Simulation summary

r2SCAN predicts that Rh4Zn3Si [R-3m] has a mean atoms-in-molecules (AIM) charge on Rh of -0.58 e, a mean atoms-in-molecules (AIM) charge on Zn of 0.50 e and a mean atoms-in-molecules (AIM) charge on Si of 0.84 e.
r2SCAN gives Rh2ThGe2 [I4/mmm] a bulk modulus of 160 GPa.
r2SCAN predicts that BaCa2V2O8 [R-3m] has a formation energy of -3.08 eV/atom.
r2SCAN gives Ni4Ga3Al [P4/mmm] a ratio of absorption cross-section to particle volume for a small sphere suspended in water at wavelengths of 400 to 700 nm of 21 μm²/μm³ and a ratio of absorption cross-section to particle volume for a small sphere suspended in water at wavelengths of 700 to 1350 nm of 11 μm²/μm³.
r2SCAN+rVV10 predicts that Rb3Ge2Cl7 [I4/mmm] has a band center ε_3p − E_VBM of occupied Cl states of -3.87 eV.
r2SCAN predicts that Sn2Pd3Sb [Cmcm] has a reflectivity at 450 nm of 57 %, a reflectivity at 550 nm of 66 %, a reflectivity at 633 nm of 66 % and a reflectivity at 650 nm of 66 %.
r2SCAN gives NpZnBaO5 [C2/c] an electron band mass of 3.60 m₀.
r2SCAN predicts that CuNiSe3 [C2/m] has a ħω_p (intraband, unscreened) of 2.94 eV, an unscreened plasma energy (minimum over polarisation directions) of 2.00 eV, a lowest plasmon energy of 20.00 eV, a −ε1/ε2 at 633 nm of 0.32, a solar absorptance of an opaque sample of 40 % and a daylight transmittance of a 10 nm film of 26 %.
r2SCAN+rVV10 gives CuBiCsTe3 [P2_1/m] a mean atoms-in-molecules (AIM) charge on Cs of 0.77 e, a mean atoms-in-molecules (AIM) charge on Bi of 0.85 e, a mean atoms-in-molecules (AIM) charge on Cu of 0.24 e and a mean atoms-in-molecules (AIM) charge on Te of -0.62 e.
r2SCAN gives ordered W0.5Mo0.5 [C2/m] an average volume of tungsten atoms by Bader partitioning of 16.4 Å³ and an average volume of molybdenum atoms by Bader partitioning of 15.2 Å³.
r2SCAN predicts that Cu2Pd8Mg [C2/m] (remark: metallic, and in good metals electrons carry most of the heat) has a Pugh's ductility index (B/G) of 3.26, a longitudinal wave speed cL of 4.70 km s⁻¹, a transverse sound velocity of 2.19 km s⁻¹, a vm of 2.47 km s⁻¹, a θ_Debye of 302 K and a lower limit of lattice thermal conductivity of 0.85 W/mK.
r2SCAN+rVV10 predicts that Sr3La2PuTe6 [C2/m] has a Te 5p partial density of states at the Fermi level per eV per Te atom of 0.062.